First-principles data

InSe3 (indium selenide) (space group P1) was studied in HSE06+D3, where its formation energy equals -0.33 eV/atom.

the Y-Pt-Ga compound YPtGa3 (space group I4mm) was studied in r2SCAN meta-GGA, where its formation energy equals -0.83 eV/atom.

Within r2SCAN meta-GGA, LiSr2Fe2N3 (lithium strontium iron nitride) (space group C2/c) is found to have a formation energy of -0.70 eV/atom.

the Pr-Pd-Bi compound Pr5Pd2Bi (space group I4/mcm) was studied in r2SCAN+rVV10, where its formation energy equals -0.69 eV/atom.

TiFeSb (space group F-43m) was studied in r2SCAN+rVV10, where its formation energy equals -0.36 eV/atom.

Within r2SCAN meta-GGA, Nb3GaN (niobium gallium nitride) (space group Cmcm) is found to have a formation energy of -0.81 eV/atom.

Within r2SCAN+rVV10, orthorhombic cadmium diphosphide is found to have a formation energy of -0.18 eV/atom.

WC-type molybdenum mononitride was studied in r2SCAN meta-GGA, where its formation energy equals -0.41 eV/atom. In experiments on MoN (phase not stated), the formation enthalpy is -17 kcal/mol, or -0.369 eV/atom.

Within r2SCAN+rVV10, double perovskite LiSr2ReO6 (space group I4/m) is found to have a formation energy of -2.63 eV/atom.

dolomite-type barium titanium borate was studied in r2SCANh, where its formation energy equals -3.08 eV/atom.

Ca5In2Sb6 (space group Pbam) was studied in r2SCAN+rVV10, where its formation energy equals -0.93 eV/atom.

Li3RhH4 (space group Cmcm) was studied in HSE06+D3, where its formation energy equals -0.55 eV/atom.

Within HSE06 hybrid DFT, CdSO4 (cadmium(II) sulfate) (space group Cmcm) is found to have a formation energy of -1.45 eV/atom. In experiments on CdSO4 (orthorhombic, Pmn21), the formation enthalpy is -933 kJ/mol, or -1.61 eV/atom (298 K).

Within r2SCAN meta-GGA, TlICl4 (space group I4/mcm) is found to have a formation energy of -0.63 eV/atom.

Within r2SCAN meta-GGA, the Ho-Ag-Sn compound Ho3Ag4Sn4 (space group Immm) is found to have a formation energy of -0.52 eV/atom.

Within r2SCAN meta-GGA, Hf3Co4Zn (space group R-3m) is found to have a formation energy of -0.33 eV/atom.